DFT results

Task: estimate the SevenNet-l3i5 (machine-learned potential) result for the (100) surface of BaAuNiSn2 [P4/nmm] (7.0 Å film).
Answer: surface energy γ 0.46 J m-2

Q: What does optPBE-vdW give for a substitutional gallium impurity at the vanadium site in kagome-staircase nickel orthovanadate (1 in 4)?
A: The net spin magnetisation per cell is 9.999 μB and the largest on-site spin moment is 1.470 μB.

Q: What does r2SCAN+rVV10 give for a substitutional hafnium impurity at the manganese site in Heusler GaMnCo2 [Fm-3m, no. 225] (25% Hf)?
A: The DOS within ~0.4 eV of EF is 0.661 states/eV per atom, the degree of spin polarisation around EF is 14.62 %, the net spin magnetisation per cell is 14.03 μB and the largest on-site spin moment is 3.138 μB.

Task: estimate the PET-MAD-S 1.6 (machine-learned potential) result for a neutral sulfur-on-selenium antisite in Cu2Ba2SSe2 [C2/m, no. 12] (28-atom cell, from the pure elements).
Answer: E_f -0.05 eV

Q: What does DFT-LDA give for the (100) surface of CaCo2Si2N [I4/mmm] (7.4 Å film)?
A: The electron work function is 4.37 eV.

Q: What does r²SCAN give for the (100) surface of Mg2V3O8 [C2/m] (4.9 Å film)?
A: The largest on-site spin moment is 0.863 μB.

Task: estimate the DD-r2SCANH result for InGaAl2P4 [Pmm2].
Answer: calculated max. energy gap near EF 2.405 eV and calculated E_gap (HOMO-LUMO) 2.405 eV

Q: What does r²SCAN give for a substitutional germanium impurity at the aluminum site (site 1 of 5) in Al5ScN6 [P3m1, no. 156] (1 in 20)?
A: The substitutional energy is 4.18 eV.

Task: estimate the HSE result for Al4NP3(11-20) surface [R3m, no. 160] (9.2 Å film).
Answer: IP 6.00 eV

Q: What does r2SCAN+D3(BJ)+SOC give for a substitutional selenium impurity at the chlorine site in Ba3SiCl2 [Immm, no. 71] (1 in 10)?
A: The calculated E_gap (HOMO-LUMO) is 0.000 eV.

Task: estimate the SOGGA result for Al3Cu2Rh(11-20) surface [P-3m1, no. 164] (4.2 Å film) (remark: doubtful: it includes the strain energy of another functional's geometry).
Answer: surface energy γ 1.67 J m-2

Task: estimate the GGA-PBEsol result for a neutral vacancy on the lead sublattice in LiNbO3-type PbZnO3 (40-atom cell).
Answer: net spin magnetisation per cell 3.989 μB and largest on-site spin moment 0.337 μB